Simulation summary

Crystal  System  Theory  Remark  ΔEB(O 1s, initial state) with respect to the pristine-film O average [eV]  Defect-induced initial-state shift in the O 1s binding energy of the same atom [eV]
amorphous InGaZnO4 quenched at 270 K/ps  O atom (bonded to 2 In, 1 Ga and 1 Zn; 2.89 Å from the defect) at an O vacancy holding one H (charge +1; as H on metal; the missing O was bonded to 2 In, 1 Ga and 1 Zn; nearest metals In at 2.0 Å, Zn at 2.2 Å, In at 2.8 Å, Ga at 3.3 Å and Ga at 3.5 Å)  r²SCAN  not checked against measurements; a learned potential made the glass; includes a lasting rearrangement of the glass; without the cell's charged background, about 0.2 eV higher per unit of positive charge; with the core hole its sign may differ  0.50  -0.14